| crystal | case | method | remark | ¹⁷O QCC (C_Q) [MHz] | η_Q |
|---|---|---|---|---|---|
| low-density amorphous InGaZnO₄ (5.53 g/cm³) | O atom (bonded to 1 Ga and 2 Zn; to 1 Ga and 3 Zn without the defect; 2.79 Å from the defect) at an O vacancy holding one H (charge -1; as H on metal; the missing O was bonded to 1 Ga and 3 Zn; nearest metals Zn at 2.0 Å, Ga at 2.2 Å, Zn at 2.5 Å, Zn at 2.5 Å and Zn at 2.7 Å) | DFT (r2SCAN) | such values missed their lab check; a learned potential made the glass; it may ionize in a larger cell; metals trap two of the electrons, and in HSE06 such forms are almost never as stable as charge +1 | 3.93 | 0.69 |